Computed values

r2SCAN with spin–orbit coupling predicts that sodium gallium telluride (NaGa3Te5) (R32) has a SOC-induced valence-band spin splitting of 0.00 meV, a valence-band spin-splitting coefficient α of 0.10 eV Å and a magnitude of the conduction-band spin splitting of 76 meV.